Computed values

| crystal | space group | case | functional | remark | result |
|---|---|---|---|---|---|
| Al4C3 | C2/m, No. 12 | - | r2SCAN | doubtful: a label or description may not fit the structure that was computed | a 5.776 Å; lattice parameter b 3.334 Å; c 8.528 Å |
| Fe3Pt2Ni | C2/m, No. 12 | - | r2SCAN | - | a 13.07 Å; lattice parameter b 2.681 Å; c 4.526 Å; density ρ 12.95 g/cc; mean nearest-neighbor separation 2.551 Å; interaxial angle β in the conventional cell 94.87 degrees |
| TaNb2VN4 | Pmm2, No. 25 | Ti replacing Ta, sublattice concentration 1/4 | r2SCAN | - | a 2.906 Å; lattice parameter b 5.623 Å; c 5.017 Å; ⟨d⟩ from the doped site to its 6 NNs 2.168 Å; per-atom volume change ΔV/V_0 -0.721 % |
| BaMgSiS4 | P21/m, No. 11 | Sb replacing Mg, sublattice concentration 1/4 | HSE06 | - | a 6.392 Å; lattice parameter b 6.819 Å; c 8.252 Å; ⟨d⟩ from the doped site to its 5 NNs 2.912 Å; per-atom volume change ΔV/V_0 3.274 % |
| Pd3Se4 | C2/m | - | r2SCAN | - | a 12.86 Å; lattice parameter b 3.836 Å; c 6.395 Å; density ρ 7.638 g/cc; mean nearest-neighbor separation 2.548 Å; interaxial angle β in the conventional cell 118.9 degrees |
| RuRhNi2 | I-4m2 | - | r2SCAN | - | a 3.594 Å; c 7.465 Å; density ρ 11.07 g/cc; mean nearest-neighbor separation 2.541 Å; shortest nearest-neighbor distance 2.541 Å |
| BaGa2Ge2 | P-3m1, No. 164 | Cu replacing Ge, x_Cu = 25% | r2SCAN | - | a 4.314 Å; c 7.608 Å; ⟨d⟩ from the doped site to its 4 NNs 2.486 Å; per-atom volume change ΔV/V_0 -1.248 % |
| MgCdHg2Se4 | I-42m, No. 121 | Ga replacing Cd, sublattice concentration 1/4 | r2SCAN | - | a 6.114 Å; c 12.18 Å; ⟨d⟩ from the doped site to its 4 NNs 2.467 Å; per-atom volume change ΔV/V_0 -0.194 % |
| Sc5Pt4Zn | P4/mmm, No. 123 | Co replacing Pt (next to 5 Pt, 8 Sc and 1 Zn), sublattice concentration 1/16 | r2SCAN | - | a 3.339 Å; c 15.93 Å; ⟨d⟩ from the doped site to its 14 NNs 3.016 Å; per-atom volume change ΔV/V_0 -0.337 % |
| MgHgSn2As4 | I-4, No. 82 | In replacing Sn (site 1 of 2), sublattice concentration 1/8 | r2SCAN | - | a 6.095 Å; c 12.07 Å; ⟨d⟩ from the doped site to its 4 NNs 2.633 Å; per-atom volume change ΔV/V_0 -0.090 % |
| Sc8C4N | R-3m, No. 166 | P replacing N, sublattice concentration 1/4 | r2SCAN | - | a 6.664 Å; c 16.50 Å; ⟨d⟩ from the doped site to its 6 NNs 2.543 Å; per-atom volume change ΔV/V_0 2.833 % |
| Mg2SeTe | I-42d, No. 122 | - | HSE06 | - | a 6.205 Å; c 12.35 Å; density ρ 3.564 g/cc; mean nearest-neighbor separation 2.638 Å; Se–neighbour distance averaged over the 4 closest atoms 2.589 Å |
| Ni3Se4O10Cl2 | C2/m | Sb substituting for Se, 1 in 8 | r2SCAN | not the ground state | a 7.334 Å; lattice parameter b 13.83 Å; c 5.714 Å; ⟨d⟩ from the doped site to its 3 NNs 1.925 Å; per-atom volume change ΔV/V_0 0.837 % |
| CoNi2Cu2 | P-3m1, No. 164 | - | r2SCAN | - | a 2.478 Å; c 10.25 Å; density ρ 9.246 g/cc; mean nearest-neighbor separation 2.465 Å; shortest nearest-neighbor distance 2.456 Å |
| fergusonite LaNbO4 | C2/c, No. 15 | Ge replacing Nb, sublattice concentration 1/4 | r2SCAN | doubtful: the cell's symmetry or starting geometry may have kept it from a lower structure | a 7.590 Å; lattice parameter b 11.66 Å; c 5.367 Å; per-atom volume change ΔV/V_0 0.230 % |
| Co2PtNiCu4 | P3m1 | - | r2SCAN | - | a 2.560 Å; c 16.86 Å; density ρ 10.86 g/cc; mean nearest-neighbor separation 2.525 Å; shortest nearest-neighbor distance 2.487 Å |